Q: What does r2SCAN, from the optical spectrum give for ReTcP in Pnma, orthorhombic?
A: The free-carrier plasma energy is 4.12 eV.

Q: What does r2SCAN+rVV10, from the optical spectrum give for ThReN3 in R-3c, rhombohedral?
A: The free-carrier plasma energy is 4.10 eV.

Q: What does r2SCAN, from the optical spectrum give for Ba2Hg2As in R-3m, rhombohedral?
A: The free-carrier plasma energy is 2.37 eV.

Task: estimate the r2SCAN+rVV10, from the optical spectrum result for RbCuAu2 in P6/mmm, hexagonal.
Answer: free-carrier plasma energy 6.16 eV

Task: estimate the PBEsol, from the optical spectrum result for Na2Pt2B in P4/mbm (wavelength: 633, thickness: 10).
Answer: free-carrier plasma energy 3.89 eV

Q: What does r2SCAN, from the optical spectrum give for BaNi2P2 in I4/mmm?
A: The free-carrier plasma energy is 4.96 eV.

Q: What does r2SCAN, from the optical spectrum give for ScTiRh5P2 in P4/mmm?
A: The free-carrier plasma energy is 3.44 eV.

Task: estimate the PBEsol, from the optical spectrum result for ZrTi2Hg in P42/mmc, tetragonal (wavelength: 633, thickness: 10).
Answer: free-carrier plasma energy 3.14 eV

Q: What does r2SCAN, from the optical spectrum give for NiAs-type IrSn in P63/mmc?
A: The free-carrier plasma energy is 6.45 eV.

Task: estimate the r2SCAN, from the optical spectrum result for YMo2Si2C in P4/mmm, tetragonal.
Answer: free-carrier plasma energy 3.98 eV

Task: estimate the r2SCAN, from the optical spectrum result for SrPd2Ga in P63/mmc, hexagonal.
Answer: free-carrier plasma energy 5.70 eV

Task: estimate the r2SCAN, from the optical spectrum result for Na2PdSn2 in I41/amd, tetragonal.
Answer: free-carrier plasma energy 4.67 eV

Q: What does PBE, from the optical spectrum give for ZrAu2Zn in Fm-3m, cubic (wavelength: 633, thickness: 10)?
A: The free-carrier plasma energy is 5.26 eV.

Task: estimate the r2SCAN, from the optical spectrum result for beta-NiZn in Pm-3m, cubic.
Answer: free-carrier plasma energy 6.43 eV

Q: What does PBEsol, from the optical spectrum give for Li2PdGa in F-43m, cubic (wavelength: 633, thickness: 10)?
A: The free-carrier plasma energy is 7.47 eV.

Task: estimate the r2SCAN, from the optical spectrum result for Cs4Ag3Cl3 in R-3m (wavelength: 633, thickness: 10).
Answer: free-carrier plasma energy 3.22 eV

Q: What does r2SCAN, from the optical spectrum give for ZrRuSi in P-62m, hexagonal?
A: The free-carrier plasma energy is 4.05 eV.

Task: estimate the r2SCAN+rVV10, from the optical spectrum result for TaPb7Se2 in P3m1, trigonal (wavelength: 633, thickness: 10).
Answer: free-carrier plasma energy 5.80 eV

Q: What does r2SCAN, from the optical spectrum give for LiMg2Au in P63/mmc, hexagonal?
A: The free-carrier plasma energy is 6.39 eV.

Q: What does PBE, from the optical spectrum give for Os2ZrAl in Fm-3m, cubic (wavelength: 633, thickness: 10)?
A: The free-carrier plasma energy is 4.85 eV.

Task: estimate the r2SCAN, from the optical spectrum result for BaZnPb3 in Pm-3m.
Answer: free-carrier plasma energy 5.21 eV

Task: estimate the r2SCAN, from the optical spectrum result for TlPbO3 in R3c, rhombohedral.
Answer: free-carrier plasma energy 2.32 eV

Task: estimate the r2SCAN+rVV10, from the optical spectrum result for Li2SrCd2 in I4/mmm, tetragonal (wavelength: 230, thickness: 10).
Answer: free-carrier plasma energy 5.67 eV

Q: What does r2SCAN, from the optical spectrum give for Sr3CaTl2N2 in Amm2, orthorhombic?
A: The free-carrier plasma energy is 2.76 eV.